DFT results

| Formula | Case | Theory | Remark | Result |
|---|---|---|---|---|
| neutral Ga–N bond hydrolysis in Ga(OH)2(H2O)–NHGa(OH)2(H2O) (GaN cluster model) in water | hydrolysis pathway, in pure water, 3 extra water molecules treated explicitly | ωB97M-V/C-PCM//B3LYP-D4 | this method missed its lab check; includes the metal's uptake of water; the metal may hold too few waters; forms with a further bridge, which can be much lower, were left out | G(reactant complex) − G(separated reactants) at 25 °C -4.6 kJ mol⁻¹; ΔG‡ (Ga–N cleavage, 25 °C, vs. separated reactants) 40.8 kJ mol⁻¹; G_rel of the product complex (25 °C, reference: infinitely separated reactants) -29.1 kJ mol⁻¹ |
| aqueous cleavage of the Si-O bond of Si(OH)-O at a corner of the cube Si8O12, whose other corners bear H (a cluster model of SiO2) by water | 3 additional explicit water molecules, pure water, associative mechanism | LC-ωPBE-D3(BJ)/SMD//B3LYP-D4 | this method missed its lab check | G(reactant complex) − G(separated reactants) at 25 °C 12.5 kJ mol⁻¹; Gibbs free energy change at 25 °C from the separated reactants to transition state 1 (Si-O bond-forming step) 59.0 kJ mol⁻¹; free energy ΔG of the reaction intermediate referenced to infinitely separated reactants (adduct, 25 °C) 57.4 kJ mol⁻¹; ΔG(TS2, Si–O cleavage + 4 H transfers) vs. separated reactants at 25 °C 96.0 kJ mol⁻¹; G_rel of the product complex (25 °C, reference: infinitely separated reactants) 19.3 kJ mol⁻¹ |
| aqueous oxidation of the Si-Si bond of SiH(OSiH3)(SiH3)-SiH3 (a cluster model of silicon's native oxide) by peracetic acid | 3 more waters included explicitly, 1 mol dm⁻³ etchant, oxidation proceeds stepwise | r2SCAN-D4/SMD//B3LYP-D4 | this method missed its lab check | G(reactant complex) − G(separated reactants) at 25 °C 26.4 kJ mol⁻¹; ΔG(separated reactants → TS1) for Si-O formation with 2 H transfers at 25 °C 53.8 kJ mol⁻¹; free energy ΔG of the reaction intermediate referenced to infinitely separated reactants (adduct, 25 °C) 51.7 kJ mol⁻¹; free energy of the second transition state (formation of the Si-O bond with cleavage of the Si-Si and O-O bonds) with respect to the isolated reactants at 25 °C 50.1 kJ mol⁻¹; G_rel of the product complex (25 °C, reference: infinitely separated reactants) -487.2 kJ mol⁻¹ |
| aqueous cleavage of the B-N bond of B(NH2)(OH)-NHB(NH2)2 (a cluster model of boron nitride) by OH⁻ | extra explicit waters: 3, etchant: 1 M, mechanism: associative | PBE0-D3(BJ)/SMD//B3LYP-D4 | this method missed its lab check | G(reactant complex) − G(separated reactants) at 25 °C 21.3 kJ mol⁻¹; Gibbs free energy change at 25 °C from the separated reactants to transition state 1 (B-O bond-forming step) 85.0 kJ mol⁻¹; ΔG for forming the first intermediate, an adduct, from the separate reactants at 25 °C 43.6 kJ mol⁻¹; Gibbs free energy of the second transition state (H transfer) relative to the separated reactants at 25 °C 58.4 kJ mol⁻¹; Gibbs energy ΔG of the 2nd intermediate (addition complex) relative to the infinitely separated reactants at 25 °C 50.4 kJ mol⁻¹; ΔG(separated reactants → B-N cleavage TS3) at 25 °C 55.2 kJ mol⁻¹ |
| the aqueous cleavage of the B-O bond of [B(OH)2F-OSiH3]⁻ (a cluster model of borosilicate glass) by acid hydrolysis with H3O⁺ | 3 further explicit waters, etchant at 1 mol/L, dissociative path | r2SCAN-D4/SMD//B3LYP-D4 | this method missed its lab check | G(reactant complex) − G(separated reactants) at 25 °C -15.1 kJ mol⁻¹; Gibbs energy of the first transition state relative to the separated reactants (B-O breaks, 25 °C) 20.1 kJ/mol; relative Gibbs free energy of the intermediate at 25 °C (bond broken and not replaced, separated reactants = 0) -2.8 kJ mol⁻¹; ΔG_TS2 relative to the free reactants (B-O bond forming, T = 25 °C) 18.8 kJ mol⁻¹; G_rel of the product complex (25 °C, reference: infinitely separated reactants) -1.7 kJ mol⁻¹ |
| aqueous cleavage of the Si-O bond of Si(OH)3-OAs(OH)2 (a cluster model of arsenic-doped oxide) by acid hydrolysis with H3O⁺ | extra explicit waters: 3, etchant: 1 M, mechanism: associative | r2SCAN-D4/SMD//B3LYP-D4 | this method missed its lab check; probably too high, as the hydronium must stay beside the bond | G(reactant complex) − G(separated reactants) at 25 °C 18.8 kJ mol⁻¹; relative Gibbs energy of TS1 (Si-O bond forming and H transfer, 25 °C, separated reactants taken as zero) 72.4 kJ mol⁻¹; free energy ΔG of the reaction intermediate referenced to infinitely separated reactants (adduct, 25 °C) 72.2 kJ mol⁻¹; ΔG_TS2 (Si-O breaking + H transfer, T = 25 °C, relative to the free reactants) 69.8 kJ mol⁻¹; G_rel of the product complex (25 °C, reference: infinitely separated reactants) 20.5 kJ mol⁻¹ |
| the aqueous cleavage of the Ge-O bond of Ge(OH)3-OSiH3 (a cluster model of SiGe's oxide) by NH2OH (by its O) | 3 further explicit waters, etchant at 1 mol/L, associative path | LC-ωPBE-D3(BJ)/SMD//B3LYP-D4 | this method missed its lab check | G(reactant complex) − G(separated reactants) at 25 °C 22.4 kJ mol⁻¹; Gibbs free energy change at 25 °C from the separated reactants to transition state 1 (Ge-O bond-forming step) 42.5 kJ mol⁻¹; free energy ΔG of the reaction intermediate referenced to infinitely separated reactants (adduct, 25 °C) 15.1 kJ mol⁻¹; ΔG_TS2 (Ge-O breaking + H transfer, T = 25 °C, relative to the free reactants) 63.7 kJ mol⁻¹; G_rel of the product complex (25 °C, reference: infinitely separated reactants) 28.9 kJ mol⁻¹ |
| HF-induced splitting of NbO(OH)2-ONbO(OH)2 (Nb2O5 model cluster) at its Nb–O bond with H3O⁺ as co-reactant under aqueous conditions | explicit solvation by 3 extra waters, 1 molar etchant in preassociated form, bond from metal to entering group formed first | ωB97M-V/C-PCM//B3LYP-D4 | this method missed its lab check; includes the metal's uptake of water; the metal may hold too few waters; forms with a further bridge, which can be much lower, were left out | G(reactant complex) − G(separated reactants) at 25 °C -48.5 kJ mol⁻¹; relative Gibbs energy of TS1 (Nb-F bond forming and H transfer, 25 °C, separated reactants taken as zero) -33.1 kJ mol⁻¹; intermediate free energy referenced to the free reactants (bond not yet broken, entering group other than water bonded to the metal, 25 °C) -98.4 kJ mol⁻¹; Gibbs energy of the Nb–O cleavage transition state (TS2) at 25 °C measured from the reactants at infinite separation -62.0 kJ mol⁻¹; G_rel of the product complex (25 °C, reference: infinitely separated reactants) -83.9 kJ mol⁻¹ |
| cleavage of the Si–O bond in the Zr silicate model cluster Si(OH)3-OZr(OH)3 by aqueous HF in the presence of H3O⁺ | 3 additional explicit water molecules, 1 M preassociated etchant, associative pathway | ωB97M-V/SMD//B3LYP-D4 | this method missed its lab check; includes the metal's uptake of water; the metal may hold too few waters; forms with a further bridge, which can be much lower, were left out | G(reactant complex) − G(separated reactants) at 25 °C -83.6 kJ mol⁻¹; Gibbs free energy change at 25 °C from the separated reactants to transition state 1 (Si-F bond-forming step) -44.8 kJ mol⁻¹; ΔG for forming the first intermediate, an adduct, from the separate reactants at 25 °C -57.3 kJ mol⁻¹; TS2 free energy vs. free reactants (3 H transfers, 25 °C) -35.2 kJ mol⁻¹; Gibbs energy ΔG of the 2nd intermediate (addition complex) relative to the infinitely separated reactants at 25 °C -68.2 kJ mol⁻¹; ΔG(separated reactants → Si-O cleavage TS3) at 25 °C -46.9 kJ mol⁻¹ |
| SiH3-GeH3 + H2O2 reaction in water (Si–Ge bond oxidation, cluster model of SiGe) | 3 more waters included explicitly, 1 mol dm⁻³ etchant, oxidation proceeds stepwise | LC-ωPBE-D3(BJ)/SMD//B3LYP-D4 | this method missed its lab check | G(reactant complex) − G(separated reactants) at 25 °C 30.1 kJ mol⁻¹; free energy ΔG of the reaction intermediate referenced to infinitely separated reactants (adduct, 25 °C) 104.6 kJ mol⁻¹; Gibbs free energy of TS2 (Ge–O bond formation, Si–Ge and O–O bond cleavage, H transfer) relative to the separated reactants at 25 °C 156.3 kJ mol⁻¹; G_rel of the product complex (25 °C, reference: infinitely separated reactants) -398.9 kJ mol⁻¹ |
| aqueous cleavage of the Si-H bond of Si(SiH3)3-H (a cluster model of silicon) by water (helped by F⁻) | extra explicit waters: 3, etchant: 1 M, mechanism: associative | DLPNO-CCSD(T)/CBS//B3LYP-D4 plus ωB97M-V/SMD solvation | this method missed its lab check | G(reactant complex) − G(separated reactants) at 25 °C 32.1 kJ mol⁻¹; ΔG(separated reactants → TS1) for Si-O formation with 2 H transfers at 25 °C 124.7 kJ mol⁻¹; free energy ΔG of the reaction intermediate referenced to infinitely separated reactants (adduct, 25 °C) 107.5 kJ mol⁻¹; free energy of the second transition state (Si–H bond breaking and hydrogen transfer) with respect to the isolated reactants at 25 °C 139.4 kJ mol⁻¹; G_rel of the product complex (25 °C, reference: infinitely separated reactants) -15.0 kJ mol⁻¹ |
| the aqueous cleavage of the Si-O bond of Si(OH)3-OAs(OH)2 (a cluster model of arsenic-doped oxide) by H3PO4 | 3 further explicit waters, etchant at 1 mol/L, associative path | PBE0-D3(BJ)/SMD//B3LYP-D4 | this method missed its lab check | G(reactant complex) − G(separated reactants) at 25 °C 3.7 kJ mol⁻¹; Gibbs free energy change at 25 °C from the separated reactants to transition state 1 (Si-O bond-forming step) 58.1 kJ mol⁻¹; ΔG for forming the first intermediate, an adduct, from the separate reactants at 25 °C 48.6 kJ mol⁻¹; Gibbs energy ΔG of the 2nd intermediate (addition complex) relative to the infinitely separated reactants at 25 °C 53.8 kJ mol⁻¹; ΔG(separated reactants → Si-O cleavage TS3) at 25 °C 61.2 kJ mol⁻¹; G_rel of the product complex (25 °C, reference: infinitely separated reactants) 1.6 kJ mol⁻¹ |
| the aqueous cleavage of the Si-N bond of Si(OH)3-NHSiH3 (a cluster model of silicon nitride) by F⁻ | 1 further explicit water, etchant at 1 mol/L, associative path | LC-ωPBE-D3(BJ)/SMD//B3LYP-D4 | this method missed its lab check; with so few waters the separated reactants lie too high, so the etchant seems too reactive | G(reactant complex) − G(separated reactants) at 25 °C -9.9 kJ mol⁻¹; Gibbs free energy change at 25 °C from the separated reactants to transition state 1 (Si-F bond-forming step) 13.3 kJ mol⁻¹; ΔG for forming the first intermediate, an adduct, from the separate reactants at 25 °C -4.6 kJ mol⁻¹; Gibbs energy ΔG of the 2nd intermediate (addition complex) relative to the infinitely separated reactants at 25 °C 40.1 kJ mol⁻¹; G_rel of the product complex (25 °C, reference: infinitely separated reactants) -16.3 kJ mol⁻¹ |
| the aqueous cleavage of the Si-N bond of Si(NHSiH3)3-NH2 (a cluster model of silicon nitride) by water (helped by NH3) | 3 further explicit waters, etchant at 1 mol/L, associative path | r2SCAN-D4/SMD//B3LYP-D4 | this method missed its lab check | G(reactant complex) − G(separated reactants) at 25 °C 17.2 kJ mol⁻¹; relative Gibbs energy of TS1 (Si-O bond forming and H transfer, 25 °C, separated reactants taken as zero) 55.7 kJ mol⁻¹; ΔG for forming the first intermediate, an adduct, from the separate reactants at 25 °C 54.3 kJ mol⁻¹; Gibbs free energy of the second transition state (H transfer) relative to the separated reactants at 25 °C 50.6 kJ mol⁻¹; Gibbs energy ΔG of the 2nd intermediate (addition complex) relative to the infinitely separated reactants at 25 °C 4.7 kJ mol⁻¹; G_rel of the product complex (25 °C, reference: infinitely separated reactants) -35.1 kJ mol⁻¹ |
| the aqueous cleavage of the Si-C bond of Si(OH)3-C≡CH (a cluster model of a low-k film, as made or after a plasma) by acid hydrolysis with H3O⁺ | 3 further explicit waters, etchant at 1 mol/L, associative path | ωB97M-V/SMD//B3LYP-D4 | this method missed its lab check; probably too high, as the hydronium must stay beside the bond | G(reactant complex) − G(separated reactants) at 25 °C 31.5 kJ mol⁻¹; Gibbs free energy change at 25 °C from the separated reactants to transition state 1 (Si-O bond-forming step) 78.3 kJ mol⁻¹; free energy ΔG of the reaction intermediate referenced to infinitely separated reactants (adduct, 25 °C) 73.6 kJ mol⁻¹; G(TS2) − ΣG(isolated reactants) for Si–C breaking with 3 H transfers at 25 °C 149.5 kJ mol⁻¹; G_rel of the product complex (25 °C, reference: infinitely separated reactants) -27.4 kJ mol⁻¹ |
| aqueous cleavage of the Ge-O bond of Ge(OH)3-OSiH3 (a cluster model of SiGe's oxide) by HF2⁻ with NH4⁺ | 3 additional explicit water molecules, 1 M preassociated etchant, associative pathway | ωB97M-V/SMD//B3LYP-D4 | this method missed its lab check | G(reactant complex) − G(separated reactants) at 25 °C 16.3 kJ mol⁻¹; Gibbs free energy change at 25 °C from the separated reactants to transition state 1 (Ge-F bond-forming step) 28.5 kJ mol⁻¹; ΔG for forming the first intermediate, an adduct, from the separate reactants at 25 °C 8.3 kJ mol⁻¹; Gibbs energy ΔG of the 2nd intermediate (addition complex) relative to the infinitely separated reactants at 25 °C 17.1 kJ mol⁻¹; G_rel of the product complex (25 °C, reference: infinitely separated reactants) -7.7 kJ mol⁻¹ |
| hydrolysis of the Si–N bond in the silicon nitride cluster model Si(NHSiH3)2(NH2)-NH2 by water in aqueous solution | 3 additional explicit water molecules, pure water, associative mechanism | PBE0-D3(BJ)/SMD//B3LYP-D4 | this method missed its lab check | G(reactant complex) − G(separated reactants) at 25 °C 7.4 kJ mol⁻¹; Gibbs free energy change at 25 °C from the separated reactants to transition state 1 (Si-O bond-forming step) 74.7 kJ mol⁻¹; free energy ΔG of the reaction intermediate referenced to infinitely separated reactants (adduct, 25 °C) -7.7 kJ mol⁻¹; Gibbs energy of the Si–N cleavage transition state (TS2) at 25 °C measured from the reactants at infinite separation -2.5 kJ mol⁻¹; G_rel of the product complex (25 °C, reference: infinitely separated reactants) -42.7 kJ mol⁻¹ |
| wet-etch step in which HCl in water breaks the Si-O bond of the SiO2 cluster model Si(OH)3-OSiH3 | 3 additional explicit water molecules, 1 M preassociated etchant, associative pathway | PBE0-D3(BJ)/SMD//B3LYP-D4 | this method missed its lab check | G(reactant complex) − G(separated reactants) at 25 °C 10.0 kJ mol⁻¹; ΔG(separated reactants → TS1) for Si-Cl formation with 2 H transfers at 25 °C 83.8 kJ mol⁻¹; Gibbs energy of the Si–O cleavage transition state (TS2) at 25 °C measured from the reactants at infinite separation 93.4 kJ mol⁻¹; G_rel of the product complex (25 °C, reference: infinitely separated reactants) 50.9 kJ mol⁻¹ |
| the aqueous cleavage of the Si-C bond of SiF3-CH3 (a cluster model of a low-k organosilicate) by HF | 2 further explicit waters, etchant at 1 mol/L, associative path | DLPNO-CCSD(T)/CBS//B3LYP-D4 plus ωB97M-V/SMD solvation | this method missed its lab check | G(reactant complex) − G(separated reactants) at 25 °C 32.1 kJ mol⁻¹; relative Gibbs energy of TS1 (Si-F bond forming and H transfer, 25 °C, separated reactants taken as zero) 51.6 kJ mol⁻¹; free energy ΔG of the reaction intermediate referenced to infinitely separated reactants (adduct, 25 °C) 45.8 kJ mol⁻¹; Gibbs energy of the second transition state relative to the separated reactants (Si-O forms, Si-C breaks and 2 H transfers, 25 °C) 153.4 kJ/mol; G_rel of the product complex (25 °C, reference: infinitely separated reactants) -61.6 kJ mol⁻¹ |
| Si–Si bond cleavage in the silicon cluster model Si(SiH3)F2-SiH3 by HF and H3O⁺ in aqueous solution | 3 additional explicit water molecules, 1 M preassociated etchant, associative pathway | LC-ωPBE-D3(BJ)/SMD//B3LYP-D4 | this method missed its lab check | G(reactant complex) − G(separated reactants) at 25 °C 28.0 kJ mol⁻¹; relative Gibbs energy of TS1 (Si-F bond forming and H transfer, 25 °C, separated reactants taken as zero) 48.0 kJ mol⁻¹; free energy ΔG of the reaction intermediate referenced to infinitely separated reactants (adduct, 25 °C) 45.0 kJ mol⁻¹; Gibbs free energy of TS2 (Si–Si cleavage and H transfer) relative to the separated reactants at 25 °C 125.5 kJ mol⁻¹; G_rel of the product complex (25 °C, reference: infinitely separated reactants) -82.9 kJ mol⁻¹ |
| Si-O bond breaking by HF2⁻(aq) in SiO2 modeled as a Si(OSiH3)2Cl-OSiH3 cluster | extra explicit waters: 3, etchant: 1 M, mechanism: associative | ωB97M-V/SMD//B3LYP-D4 | this method missed its lab check | G(reactant complex) − G(separated reactants) at 25 °C 34.1 kJ mol⁻¹; Gibbs free energy change at 25 °C from the separated reactants to transition state 1 (Si-F bond-forming step) 38.3 kJ mol⁻¹; ΔG for forming the first intermediate, an adduct, from the separate reactants at 25 °C 14.9 kJ mol⁻¹; Gibbs energy ΔG of the 2nd intermediate (addition complex) relative to the infinitely separated reactants at 25 °C 32.7 kJ mol⁻¹; ΔG(separated reactants → Si-O cleavage TS3) at 25 °C 44.5 kJ mol⁻¹; G_rel of the product complex (25 °C, reference: infinitely separated reactants) -9.8 kJ mol⁻¹ |
| aqueous cleavage of the Ge-Ge bond of Ge(GeH3)(OH)2-GeH3 (a cluster model of germanium) by F⁻ with NH4⁺ | 3 additional explicit water molecules, 1 M preassociated etchant, associative pathway | ωB97M-V/SMD//B3LYP-D4 | this method missed its lab check | G(reactant complex) − G(separated reactants) at 25 °C 19.9 kJ mol⁻¹; Gibbs free energy change at 25 °C from the separated reactants to transition state 1 (Ge-F bond-forming step) 46.3 kJ mol⁻¹; ΔG for forming the first intermediate, an adduct, from the separate reactants at 25 °C 37.7 kJ mol⁻¹; ΔG(TS2, Ge–Ge cleavage) vs. separated reactants at 25 °C 105.6 kJ mol⁻¹; Gibbs energy of the 2nd intermediate with respect to the infinitely separated reactants at 25 °C (bond ruptured, new group attached to the centre) 98.3 kJ mol⁻¹; G(TS3, H transfer) − G(isolated reactants) at 25 °C 117.3 kJ mol⁻¹ |
| the aqueous cleavage of the Hf-O bond of Hf(OH)3-OZr(OH)3 (a cluster model of doped or mixed HfO2) by F⁻ | 3 further explicit waters, etchant at 1 mol/L, a path on which the metal first binds the new group | r2SCAN-D4/SMD//B3LYP-D4 | this method missed its lab check; includes the metal's uptake of water; the metal may hold too few waters; forms with a further bridge, which can be much lower, were left out | G(reactant complex) − G(separated reactants) at 25 °C -35.1 kJ mol⁻¹; Gibbs free energy change at 25 °C from the separated reactants to transition state 1 (Hf-F bond-forming step) -19.9 kJ mol⁻¹; free energy of intermediate 1 (bond not yet cleaved, new ligand other than water bound to the metal) at 25 °C with respect to the separated reactants -94.9 kJ mol⁻¹; TS2 free energy vs. free reactants (2 H transfers, 25 °C) -63.8 kJ mol⁻¹; relative Gibbs energy ΔG of INT2 (bond uncleaved, incoming non-water group bound to the metal, 25 °C, separated reactants as zero) -91.5 kJ mol⁻¹; ΔG(separated reactants → Hf-O cleavage TS3) at 25 °C -38.0 kJ mol⁻¹ |
| aqueous cleavage of the Si-N bond of Si(OH)3-NHSiH3 (a cluster model of silicon nitride) by HO2⁻ (keeping its O-O bond) | extra explicit waters: 3, etchant: 1 M, mechanism: associative | LC-ωPBE-D3(BJ)/SMD//B3LYP-D4 | this method missed its lab check | G(reactant complex) − G(separated reactants) at 25 °C -12.7 kJ mol⁻¹; Gibbs free energy change at 25 °C from the separated reactants to transition state 1 (Si-O bond-forming step) 36.6 kJ mol⁻¹; ΔG for forming the first intermediate, an adduct, from the separate reactants at 25 °C 12.7 kJ mol⁻¹; Gibbs free energy of the second transition state (H transfer) relative to the separated reactants at 25 °C 39.1 kJ mol⁻¹; Gibbs energy ΔG of the 2nd intermediate (addition complex) relative to the infinitely separated reactants at 25 °C 25.2 kJ mol⁻¹; G(TS3, H transfer) − G(isolated reactants) at 25 °C 29.6 kJ mol⁻¹ |
| aqueous cleavage of the Si-O bond of SiF2-O in the ring SiF2O(SiH2O)3 (a cluster model of SiO2) by water | 3 additional explicit water molecules, pure water, associative mechanism | r2SCAN-D4/SMD//B3LYP-D4 | this method missed its lab check | G(reactant complex) − G(separated reactants) at 25 °C 15.4 kJ mol⁻¹; Gibbs free energy change at 25 °C from the separated reactants to transition state 1 (Si-O bond-forming step) 31.4 kJ mol⁻¹; ΔG for forming the first intermediate, an adduct, from the separate reactants at 25 °C 14.3 kJ mol⁻¹; Gibbs free energy of the second transition state (H transfer) relative to the separated reactants at 25 °C 8.5 kJ mol⁻¹; Gibbs energy ΔG of the 2nd intermediate (addition complex) relative to the infinitely separated reactants at 25 °C 9.9 kJ mol⁻¹; ΔG(isolated reactants → TS3) at 25 °C with Si-O bond breaking and H transfer in TS3 38.4 kJ mol⁻¹ |
| the aqueous oxidation of the Si-Ge bond of Si(GeH3)2F-GeH3 (a cluster model of SiGe) by HO2⁻ | 3 further explicit waters, etchant at 1 mol/L, multistep oxidation | ωB97M-V/C-PCM//B3LYP-D4 | this method missed its lab check | G(reactant complex) − G(separated reactants) at 25 °C 15.4 kJ mol⁻¹; free energy ΔG of the reaction intermediate referenced to infinitely separated reactants (adduct, 25 °C) -41.2 kJ mol⁻¹; Gibbs free energy of TS2 (Ge–O bond formation, Si–Ge and O–O bond cleavage, H transfer) relative to the separated reactants at 25 °C -10.9 kJ mol⁻¹; G_rel of the product complex (25 °C, reference: infinitely separated reactants) -458.3 kJ mol⁻¹ |
| oxidative reaction between the HO2⁻ ion and the Ge–H bond of Ge(SiH3)2(OH)–H (model cluster for SiGe) in aqueous medium | 3 more waters included explicitly, 1 mol dm⁻³ etchant, oxidation proceeds stepwise | r2SCAN-D4/SMD//B3LYP-D4 | this method missed its lab check | G(reactant complex) − G(separated reactants) at 25 °C 17.8 kJ mol⁻¹; free energy ΔG of the reaction intermediate referenced to infinitely separated reactants (adduct, 25 °C) 15.0 kJ mol⁻¹; G(TS2) − G(separated reactants) at 25 °C (TS2: H–O formation, Ge–H and O–O cleavage) 72.1 kJ mol⁻¹; G_rel of the product complex (25 °C, reference: infinitely separated reactants) -362.3 kJ mol⁻¹ |
| aqueous cleavage of the Al-N bond of [Al(OH)3-NH2]⁻ (a cluster model of AlN in an alkali) by HF with H3O⁺ | explicit solvation by 3 extra waters, 1 molar etchant in preassociated form, bond from metal to entering group formed first | ωB97M-V/SMD//B3LYP-D4 | this method missed its lab check; includes the metal's uptake of water; the metal may hold too few waters | G(reactant complex) − G(separated reactants) at 25 °C -131.8 kJ mol⁻¹; ΔG(separated reactants → TS1) for Al-F formation with 3 H transfers at 25 °C -112.6 kJ mol⁻¹; intermediate free energy referenced to the free reactants (bond not yet broken, entering group other than water bonded to the metal, 25 °C) -173.3 kJ mol⁻¹; Gibbs energy of the Al–N cleavage transition state (TS2) at 25 °C measured from the reactants at infinite separation -145.3 kJ mol⁻¹; G_rel of the product complex (25 °C, reference: infinitely separated reactants) -184.2 kJ mol⁻¹ |
| Si-Si bond oxidation by H2O2 in water (silicon cluster model Si(OH)3-SiH3) | 1 mol L⁻¹ etchant, stepwise oxidation mechanism, no extra explicit waters | DLPNO-CCSD(T)/CBS//B3LYP-D4 plus ωB97M-V/SMD solvation | this method missed its lab check | G(reactant complex) − G(separated reactants) at 25 °C 21.0 kJ mol⁻¹; relative Gibbs energy of TS1 (Si-O bond forming and H transfer, 25 °C, separated reactants taken as zero) 131.2 kJ mol⁻¹; free energy ΔG of the reaction intermediate referenced to infinitely separated reactants (adduct, 25 °C) 79.6 kJ mol⁻¹; Gibbs free energy of TS2 (Si–O formation, Si–Si and O–O cleavage, H transfer) relative to the separated reactants at 25 °C 95.3 kJ mol⁻¹; G_rel of the product complex (25 °C, reference: infinitely separated reactants) -547.7 kJ mol⁻¹ |
| Si–H bond-breaking reaction of the model silicon cluster SiH(SiH3)2-H with H2F3⁻ in water | extra explicit waters: 3, etchant: 1 M, mechanism: associative | ωB97M-V/SMD//B3LYP-D4 | this method missed its lab check | G(reactant complex) − G(separated reactants) at 25 °C 28.8 kJ mol⁻¹; ΔG(separated reactants → TS1) for Si-F formation with 2 H transfers at 25 °C 69.8 kJ mol⁻¹; free energy ΔG of the reaction intermediate referenced to infinitely separated reactants (adduct, 25 °C) 64.6 kJ mol⁻¹; ΔG(separated reactants → TS2) at 25 °C (2 H transfers with Si–H bond breaking) 80.4 kJ mol⁻¹; G_rel of the product complex (25 °C, reference: infinitely separated reactants) -43.6 kJ mol⁻¹ |
| Ti–N bond scission by NH3(aq) in the Ti(OH)3-NHTi(OH)3 cluster model of an oxidized Ti nitride surface | pathway with the entering group first bound to the metal, at 1 M etchant with 3 more explicit waters | LC-ωPBE-D3(BJ)/SMD//B3LYP-D4 | this method missed its lab check; includes the metal's uptake of water; the metal may hold too few waters; forms with a further bridge, which can be much lower, were left out | G(reactant complex) − G(separated reactants) at 25 °C -27.1 kJ mol⁻¹; Gibbs free energy change at 25 °C from the separated reactants to transition state 1 (Ti-N bond-forming step) 21.4 kJ mol⁻¹; intermediate free energy referenced to the free reactants (bond not yet broken, entering group other than water bonded to the metal, 25 °C) -15.6 kJ mol⁻¹; Gibbs energy of the Ti–N cleavage transition state (TS2) at 25 °C measured from the reactants at infinite separation 1.6 kJ mol⁻¹; G_rel of the product complex (25 °C, reference: infinitely separated reactants) -62.4 kJ mol⁻¹ |
| the aqueous cleavage of the Si-Si bond of Si(OH)3-SiH3 (a cluster model of silicon) by HF2⁻ | 2 further explicit waters, etchant at 1 mol/L, associative path | LC-ωPBE-D3(BJ)/SMD//B3LYP-D4 | this method missed its lab check | G(reactant complex) − G(separated reactants) at 25 °C 9.0 kJ mol⁻¹; Gibbs free energy change at 25 °C from the separated reactants to transition state 1 (Si-F bond-forming step) 54.0 kJ mol⁻¹; free energy ΔG of the reaction intermediate referenced to infinitely separated reactants (adduct, 25 °C) 30.9 kJ mol⁻¹; Gibbs free energy of TS2 (Si–Si cleavage and H transfer) relative to the separated reactants at 25 °C 73.5 kJ mol⁻¹; G_rel of the product complex (25 °C, reference: infinitely separated reactants) -95.8 kJ mol⁻¹ |